{"compound": "K2Na2HgAs2", "space_group": "R-3m", "system": "(11-20) surface, 13.3 Å film", "method": "r2SCAN+D3(BJ)-ATM", "computed band gap [eV]": 0.82}
{"compound": "orthorhombic MnFeGe", "space_group": "Pnma, #62", "system": "(100) slab, t_film = 12.8 Å", "method": "HSE", "computed band gap [eV]": 0.00}
{"compound": "TiVS2", "space_group": "P-31m", "method": "PBEsol+DMFT", "computed band gap [eV]": 0.00}
{"compound": "orthorhombic HfNb2B4", "space_group": "Immm, #71", "method": "SCAN", "computed band gap [eV]": 0.00}
{"compound": "tetragonal SrTiNiAs2", "space_group": "I-4m2, #119", "system": "(100) slab, t_film = 5.9 Å", "method": "HSE", "computed band gap [eV]": 0.00}
{"compound": "trigonal K6O2Se", "space_group": "P-31m, #162", "system": "(11-20) slab, t_film = 10.3 Å", "method": "r²SCAN", "computed band gap [eV]": 0.99}
{"compound": "wolframite-type ScTaO4", "method": "LDA", "computed band gap [eV]": 4.01}
{"compound": "orthorhombic YSc2N3", "space_group": "Cmcm, #63", "system": "(100) slab, t_film = 11.4 Å", "method": "r²SCAN", "computed band gap [eV]": 1.26}
{"compound": "monoclinic Ti2Pt3Zn", "space_group": "C2/m, #12", "system": "(100) slab, t_film = 12.3 Å", "method": "HSE", "computed band gap [eV]": 0.00}
{"compound": "orthorhombic BaZnO2", "space_group": "Pnma, #62", "method": "r²SCAN", "computed band gap [eV]": 2.89}
{"compound": "tetragonal CaLaCo4P4", "space_group": "P4/mmm, #123", "system": "(101) slab, t_film = 3.5 Å", "method": "HSEsol", "computed band gap [eV]": 0.00}
{"compound": "orthorhombic GeSiCSn", "space_group": "Pmm2, #25", "system": "(100) slab, t_film = 12.6 Å", "method": "r2SCAN+SOC", "computed band gap [eV]": 0.00}